Calculated properties

| compound | symmetry | case | functional | MLIP adsorption energy of O (MLIP-relaxed structure, no DFT relaxation) [eV] | E_ads of OH (MLIP energy and geometry, no DFT relaxation) [eV] | E_ads of OOH (MLIP energy and geometry, no DFT relaxation) [eV] |
|---|---|---|---|---|---|---|
| Ni12Fe11TiO32 | R-3m | (01-12) surface | learned potential, on a structure that it relaxed and DFT didn't | 2.22 | 0.09 | 3.43 |